Within BEEF-vdW, MnFe2Pb3 (space group Cmmm) is found to have a ΔH$_f$ of 0.35 eV atom⁻¹.